Calculated properties

An O atom (bonded to 2 In and 1 Ga at 1.81 to 2.15 Å) in amorphous In-Ga-Zn oxide (In:Ga:Zn = 3:1:1) (defect-free, quenched sample 5) was studied in LAK on r2SCAN geometries (remark: such values missed their lab check; a learned potential made the glass), where its C_Q(¹⁷O) equals 5.54 MHz.
Within r2SCAN molecular dynamics, the recoil ejection of S from the surface of (111)-oriented copper with 6.1 × 10¹⁴ sulfur atoms/cm² added to its bare surface (kick along the outward normal to the S atom, which has 3 S-Cu bonds to the surface and is outermost, 0.66 nm² cell at 0 K) (remark: this method missed its lab check on differences between elements' cohesive energies) is found to have a recoil energy at the ejection threshold of 4.64 eV and a ratio of threshold recoil energy to frozen-atom removal energy of 1.08.
Within HSE06, the F_O–V_O pair in alpha-quartz silicon(IV) oxide (net spin 1 μB at charge 0 and 0 μB at charge -1, in a metastable form at charge -1) (remark: such energies were too low in their lab check) is found to have a vertical luminescence energy for conduction-band electron capture, initial defect charge 0 of 0.24 eV, a vertical absorption energy for exciting an electron from the defect at charge -1 to the conduction band of 3.15 eV, a vertical emission energy for radiative capture of a hole by the defect in charge state -1 of 4.67 eV and a vertical excitation energy from the VBM to the defect level, initial charge state 0 of 7.58 eV.
Sn(NMe2)4 adsorbed on a free monolayer of WSe2 (coverage 0.66 per nm², intact) was studied in r2SCAN+rVV10, where its shortest adsorbate-surface H(ads)···Se(surf) contact (non-bonded) equals 2.93 angstrom, its largest change in tin-nitrogen bond length on adsorption equals 0.011 angstrom and its largest change in carbon-hydrogen bond length on adsorption equals 0.011 angstrom.
Within HSE06, F on O's site in a stack of monoclinic HfO2(010) between TiN(001) electrodes with 3.7 more O per nm² (4.7 Å from the electrode's outer plane at interface 1, in the monoclinic HfO2, at a site bonded to 3 Hf, 9.4×10¹³ per cm²) (remark: one site in one model; the charge is unsure) is found to have a formal charge state of the defect at the electrode's E_F of 1 e.
the aqueous cleavage of the Al-P bond of AlCl2(H2O)-PH2 (a cluster model of AlP) by OH⁻ (3 further explicit waters, etchant at 1 mol/L, hydrolysis) was studied in ωB97M-V/C-PCM//B3LYP-D4 (remark: this method missed its lab check; includes the metal's uptake of water; the metal may hold too few waters), where its G_rel of the reactant complex (RC) at 25 °C, with the infinitely separated reactants set to zero equals -99.1 kJ/mol, its Gibbs free energy of the TS relative to separated reactants, Al-P cleavage with H transfer, at 25 °C equals -58.4 kJ/mol and its free energy of the product complex with respect to the isolated reactants at 25 °C equals -179.6 kJ/mol.
the reaction Ru(Me-amd)2(CO)2* → Ru(Me-amd)(CO)2* + Me-amd* on Al-terminated RuAl(100) precovered with 2.5 CH3 per nm² (1.61 nm² cell, Me-amd: N,N'-dimethylacetamidinate) was studied in optB88-vdW//rev-vdW-DF2 (remark: the same calculation in rev-vdW-DF2 missed its lab check on clean surfaces' barriers; the barrier may be far too high, as the path may not begin at the reactant's lowest pose; DFT didn't follow the whole path), where its reaction barrier measured from the adsorbed reactant equals 0.91 eV.
Within r2SCAN with HSE06 band edges, As on O's site in monoclinic ZrO2 in P21/c (on the 4e site with 3 Zr + 1 O neighbours at a mean 2.21 Å) (remark: a further charge may be stable; this method missed its lab check) is found to have a q_max (stable charge states) of 7 e.
Within LAK on r2SCAN geometries, a Zn atom (neighbours O at 1.94, 1.99 and 2.03 Å; H at 1.67 Å; nearest metal Zn at 2.69 Å; 1.67 Å from the defect) at an O vacancy with one H 2.1 Å away (charge -1; as H on metal; the missing O was bonded to 1 Ga and 3 Zn; the metals nearest to the vacant site are Ga at 1.5 Å, Zn at 1.7 Å, Zn at 1.8 Å, Zn at 2.0 Å and Zn at 3.3 Å) in amorphous In-Ga-Zn oxide (In:Ga:Zn = 1:1:2) (remark: such values missed their lab check; a learned potential made the glass; it may ionize in a larger cell; metals trap two of the electrons, and in HSE06 such forms are almost never as stable as charge +1) is found to have a ⁶⁷Zn C_Q of 11.0 MHz and an EFG asymmetry parameter η of 0.77.
An In atom (bonded to 6 O; 3.99 Å from the defect) at interstitial H (charge -1; as H on metal; nearest metals Zn at 1.6 Å, Zn at 1.7 Å, Ga at 2.5 Å, Zn at 2.5 Å and Ga at 3.0 Å) in a-In–Ga–Zn–O with cation ratio In:Ga:Zn = 2:1:3 was studied in HSE06 on r2SCAN geometries (remark: such values missed their lab check, which had only other elements; a learned potential made the glass; usually not the lowest form at this charge), where its ¹¹⁵In quadrupolar coupling constant C_Q equals -206 MHz.
A Ce_Al center in magnesium aluminium oxide spinel in Fd-3m was studied in DD-RSH-CAM (remark: a charge may not be stable; not checked against measurements), where its lowest stable net charge equals -2 e.
Within TASK on r2SCAN geometries, Te-doped BP (F-43m, 3.12% of P sites substituted, 1.3×10²¹ cm⁻³) (periodic array of neutral dopants, at the undoped r2SCAN lattice, no spin-orbit coupling) (remark: the same calculation in HSE06 missed its lab check) is found to have a calculated ΔE_g on doping (host-like band edges) of -0.057 eV.
Within LDA + Kubo-Greenwood on PBEsol geometries, random substitution of copper by cobalt in copper dialuminide in I4/mcm (11.9 per 100 lattice sites, or 36% of the Cu sites, atoms at rest, averaged over directions) is found to have a residual electrical resistivity of 21.1 micro-ohm cm and a residual resistivity per unit defect concentration of 1.8 μΩ cm per % of sites.
the dissociation of adsorbed SiF2I2 into adsorbed SiFI2 and F on the Si/Ti-terminated Ti5Si3(0001) surface was studied in optB88-vdW//rev-vdW-DF2 (remark: the same calculation in rev-vdW-DF2 missed its lab check; the program warned about an electronic state; the barrier may be too low, as DFT didn't follow the whole path; it probably has a faster way to split), where its transition-state energy relative to the gas-phase reactant equals -2.44 eV.
The F_O–Y_Hf pair in monoclinic hafnium dioxide in P21/c (charge +1, spin 1/2, on the O site with 3 Hf at a mean 2.08 Å, about C1 symmetry, nucleus: O with 3 Hf at 2.04 to 2.16 Å, 2.83 Å from the atom with the most spin) was studied in PBEsol on HSE06 geometries, where its isotropic hyperfine interaction with the oxygen-17 nucleus equals -4.15 MHz, its ¹⁷O anisotropic hfi parameter (A∥ − a)/2 equals -9.43 MHz and its spin-up minus spin-down electron count in the atom's Voronoi cell equals 0.060 electrons.
Within r2SCAN, substitutional P on the As site at the As-core 30° Shockley partial in gallium monoarsenide in F-43m (Burgers vector 1/6⟨112⟩, line along ⟨110⟩, glide plane (111), core structure: glide set, with its core atoms paired along the line, one defect per 16.0 Å of line) is found to have a P nearest-neighbour distance at the dislocation core (q = 0) of 2.34 angstrom, a Löwdin atomic charge of P at the dislocation core (defect charge state 0) of -0.07 e, a distance from the dislocation core center to the most stable site, q = 0 of 4.4 angstrom and an excess Voronoi cell volume in the defect-free core at its preferred segregation site (charge state 0) of -4.8 %.
Within r2SCAN, an O atom (bonded to 1 Ga and 2 Zn; to 1 Ga and 3 Zn without the defect; 2.76 Å from the defect) at an O vacancy with one H 2.8 Å away (charge -1; as H on metal; the missing O was bonded to 3 Ga; the metals nearest to the vacant site are Ga at 1.5 Å, Ga at 1.6 Å, Ga at 2.5 Å, Zn at 3.3 Å and Zn at 3.7 Å) in amorphous ternary oxide containing gallium and zinc in a mole ratio of 1 to 2 (remark: not checked against measurements; a learned potential made the glass; metals trap two of the electrons, and in HSE06 such forms are almost never as stable as charge +1; without the cell's charged background, about 0.2 eV higher per unit of positive charge; with the core hole its sign may differ) is found to have an initial-state O 1s core-level binding energy shift relative to the O average in the defect-free film of -0.77 eV and an initial-state O 1s core-level shift (CLS) from the same atom's binding energy in the pristine structure of -0.78 eV.
Within r2SCAN+rVV10, an unsupported 6-cation-layer (100) slab cleaved from ferroelectric o-Hf0.5Zr0.5O2 (Pca21) (polar axis c, Hf and Zr in alternate planes, 1×2 cell, bare, doped with 2 Ga for Hf and 1 O vacancy per 51 Å² cell, dopants in the second cation layer at the face with the lower vacuum level before doping) (remark: not checked against measurements; the doped film is only metastable) is found to have a site-averaged gallium effective coordination number of 3.95, an average nearest-neighbor bond length of Ga of 1.858 angstrom, a mean Bader charge q_B of gallium of 1.92 e, a Ga–Ga nearest-neighbour separation of 4.79 angstrom, a distance from the O vacancy to the nearest Ga atom of 2.61 angstrom and an average change in the vectors between bonded atoms far from any dopant of 0.13 angstrom.
Within LAK on r2SCAN geometries, a Ga atom (bonded to 5 O; 3.49 Å from the defect) at an O vacancy holding one H (charge +1; as H on metal; the missing O was bonded to 3 Ga and 1 Zn; nearest metals Ga at 1.7 Å, Ga at 2.1 Å, Ga at 2.3 Å, Zn at 2.8 Å and Ga at 3.5 Å) in amorphous Ga-Zn oxide (Ga:Zn = 5:1) (remark: such values missed their lab check; a learned potential made the glass) is found to have a gallium-71 quadrupolar coupling C_Q of -12.8 MHz.
Within r2SCAN, the W-F complex (substitutional W and off-center substitutional F on two Mo sites) in molybdenum in Im-3m (108-site supercell, 2.35 Å apart, on lattice sites 2.73 Å apart, sharing 1 host neighbour, F beside 4 Mo) is found to have a change in total relaxation volume on association of the two defects of -0.1 Å³, a maximum displacement d_max of the host atoms of 0.07 angstrom, a W Bader charge of -0.03 e, a nearest W–Mo separation of 2.66 angstrom, a displacement of W from the ideal lattice site of 0.07 angstrom and a F Bader charge of -0.80 e.
Within LAK on r2SCAN geometries, a Ga atom (bonded to 4 O; 3.76 Å from the defect) at an O vacancy holding one H (charge -1; as H on metal; the missing O was bonded to 2 Ga and 1 Zn; nearest metals Ga at 1.4 Å, Zn at 1.8 Å, Ga at 2.2 Å, Ga at 3.1 Å and Ga at 3.2 Å) in amorphous ternary oxide containing gallium and zinc in a mole ratio of 2 to 1 (remark: such values missed their lab check; a learned potential made the glass; metals trap two of the electrons) is found to have a gallium-71 quadrupolar coupling C_Q of -24.3 MHz.
Within r2SCAN+rVV10, tetragonal (P42/nmc) HfO2 with Ca on 3.12% of the cation sites and Mo on 3.12% of the cation sites (stress-free, one quasi-random Hf30CaMoO64 cell) is found to have a Q_Bader(Ca), mean of 1.59 e, a Q_Bader(Hf), mean of 2.74 e, a Q_Bader(Mo), mean of 2.81 e and a Q_Bader(O), mean of -1.35 e.
The Zn_Cu–V_Cu pair in cuprite dicopper oxide (charge 0) was studied in r2SCAN (remark: such values missed their lab check), where its O 1s binding-energy shift from the defect-free crystal in the initial-state approximation (average of 4 atoms 2.0 Å from the defect center) equals -0.25 eV.
Within rev-vdW-DF2, the band of the umbrella of CH3 bonded to N (mixed with the antisymmetric deformation of CH3 bonded to N; 6 modes per cell) at the reacting site after the step HfCp(NMe2)3 → Hf(C5H5)(NMe2)2* + NMe2* on unpassivated Si(100) reconstructed into asymmetric dimers with p(2×2) periodicity (1.2 nm² cell) (remark: the product may have lower forms) is found to have a harmonic vibrational frequency (intensity-weighted average) of 1375 cm-1.